- CsO$_4$Br in F$\bar{4}$3m: DFT-HSE06 (remark: doubtful: two programs disagree under PBEsol) formation energy per atom -0.36 eV atom⁻¹
- CaLaPdZn in F$\bar{4}$3m: MACE-MPA-0 (machine-learned potential) formation energy per atom -0.51 eV atom⁻¹
- Ag$_2$Ga$_2$S$_3$Se in C2: DFT (LDA) formation energy per atom -0.54 eV atom⁻¹
- Sr4Al6O12Te in I-43m: DFT-PBEsol formation energy per atom -2.98 eV atom⁻¹
- RhCu$_5$ in P4/mmm: DFT-PBEsol formation energy per atom 0.05 eV atom⁻¹
- MoWO$_3$ in R3c: MS2 (remark: doubtful: it includes the strain energy of another functional's geometry) formation energy per atom -1.71 eV atom⁻¹
- CdIn$_2$SiO$_6$ in R$\bar{3}$: DFT-PBEsol formation energy per atom -1.80 eV atom⁻¹
- MgCdVO$_4$ in Cm: DFT-HSE06 formation energy per atom -2.12 eV atom⁻¹